Computed values

| Formula | Space group | System | Method | Result |
|---|---|---|---|---|
| LaPt5 | P6/mmm | -1.5% biaxial strain in the (0001) plane | DFT-PBEsol | strain energy per atom 10.06 meV/atom; mean biaxial stress (tension positive) -5.846 GPa |
| CoAs2 | P21/c | +3% shear strain between [010] and [001] | MACE-MPA-0 (machine-learned potential) | strain energy per atom 5.005 meV/atom; shear stress component 3.391 GPa |